DFT results

DFT (r2SCAN) predicts that PaPb₂Cs₃O₆ (P-3m1) has a main component V_zz of the EFG tensor at Pb of -33.7 ×10²¹ V/m², a Pb quadrupolar asymmetry parameter η_Q of 0.00, a main component V_zz of the EFG tensor at Pa of 3.64 ×10²¹ V/m², a Pa quadrupolar asymmetry parameter η_Q of 0.00, a main component V_zz of the EFG tensor at O of 5.70 ×10²¹ V/m² and an O quadrupolar asymmetry parameter η_Q of 0.05.

r²SCAN+U gives CrMnCoO₄ (Imma) a Mn quadrupolar coupling magnitude of 2.66 MHz, a highest nuclear quadrupole resonance frequency of manganese of 0.773 MHz, a main component V_zz of the EFG tensor at Cr of -2.07 ×10²¹ V/m², a Cr quadrupolar asymmetry parameter η_Q of 0.75, a Cr quadrupolar coupling magnitude of 7.49 MHz and a highest nuclear quadrupole resonance frequency of chromium of 4.08 MHz.

DFT (r2SCAN) gives Y3Rh2Si3 (Cmcm) a plasma frequency of 2.27 eV, a Fermi-surface rms average of v_F of 2.79 ×10⁵ m/s, a product of resistivity and mean free path of 28.4 ×10⁻¹⁶ Ω m², a minimum plasma frequency of 1.86 eV, a maximum plasma energy ħω_p of 2.80 eV and a product of bulk resistivity and mean free path (ρ_0λ) along the optimal axis of 19.8 ×10⁻¹⁶ Ω m².

DFT (r2SCAN) gives IrSr₂Ge₂ (C2/m) an ε_2 at 3 eV excluding the intraband (Drude) term of 9.1 and an ε_2 at 5 eV excluding the intraband (Drude) term of 6.7.

r²SCAN+rVV10 gives Bi2S3 (C2/m) a Bi 6s orbital occupancy per atom of 2.0, a band center ε_6s − E_VBM of occupied Bi states of -10.14 eV, a Bi 6p orbital occupancy per atom of 2.2, a S 3p orbital occupancy per atom of 4.7 and a band center ε_3p − E_VBM of occupied S states of -2.38 eV.

DFT (r2SCAN) predicts that BaCuGa3 (Cmcm) has an elastic stiffness constant C11 of 79.5 GPa, an elastic stiffness constant C12 of 53.3 GPa, an elastic stiffness constant C13 of 50.4 GPa, an elastic stiffness constant C22 of 88.5 GPa, an elastic stiffness constant C23 of 36.0 GPa and an elastic stiffness constant C33 of 84.9 GPa.

r²SCAN+rVV10 gives C₁₂HNF₁₀ (C2) a ΔH_f of -0.77 eV per atom.

DFT (r2SCAN) gives AuPt₈Ni₂ (C2/m) a ΔH_f of -0.04 eV per atom.

DFT (r2SCAN) gives NbSc₆Te₂ (P-62m) an ε_2 at 3 eV excluding the intraband (Drude) term of 12 and an ε_2 at 5 eV excluding the intraband (Drude) term of 8.4.

r²SCAN + spin-orbit coupling predicts that LiZnPS4 (I-4) has a spin splitting ΔE_VB of 0.00 meV and a spin splitting of the conduction band of 0.00 meV.

r²SCAN+rVV10 gives ZnSb₂ (P4₃2₁2) a hull distance of 10 meV per atom, a cohesive energy of the solid of 2.47 eV per atom, a crystal density of 5.58 g cm⁻³ and a spin-orbit-corrected formation energy per atom of -0.046 eV per atom.

r²SCAN+rVV10 predicts that Na3LiI4 (Cmmm) has a hull distance of 8 meV per atom, a cohesive energy of the solid of 2.79 eV per atom, a crystal density of 3.88 g cm⁻³ and a spin-orbit-corrected formation energy per atom of -1.422 eV per atom.